DFT-r2SCAN gives In3Sr2N2 in Cmcm a theoretical Eg of 0.00 eV.
DFT-HSE06 gives Sc2Mn2O7 in Fd-3m a theoretical Eg of 2.95 eV.
DFT-HSE06 predicts that GaAsSe in Pbam has a theoretical Eg of 2.04 eV.
DFT-r2SCAN predicts that Al31C6 in R-3 (treated as non-magnetic) has a theoretical Eg of 0.00 eV.
r2SCAN+rVV10 gives V2RuO7 in I-42d a theoretical Eg of 0.48 eV.
DFT-HSE06 gives ordered Cs2Te0.5S0.5 in P4/mmm a theoretical Eg of 2.61 eV.
DFT-HSE06 predicts that Mg2Ge3O8 in C2/m has a theoretical Eg of 5.32 eV.
DFT-HSE06 predicts that Cd3ZnSe4 in P-43m has a theoretical Eg of 1.70 eV.
r2SCAN+rVV10 gives AuLaSe in Pnma a theoretical Eg of 0.31 eV.
DFT-r2SCAN predicts that W9C in I4/mmm has a theoretical Eg of 0.00 eV.
DFT-r2SCAN predicts that Al6Ni4BeSiO16 in I-42d has a theoretical Eg of 3.00 eV.
r2SCAN+rVV10 gives Co2BiYSe5 in Cmcm a theoretical Eg of 0.42 eV.
DFT-HSE06 gives Mn2Li2Na2P2S in I4mm a theoretical Eg of 1.64 eV.
DFT-HSE06 predicts that BaMn2P2 in I4/mmm has a theoretical Eg of 0.98 eV.
DFT-HSE06 predicts that Si3B22C4 in P1 has a theoretical Eg of 2.95 eV.
r2SCAN+rVV10 predicts that Ga3SbAs2 in P42/mmc has a theoretical Eg of 0.00 eV.